crystal & symmetry & theory & volume per atom [Å^3/atom] \\
\hline
ZrTaRu2 & P4/mmm & optB88-vdW & 16.7 \\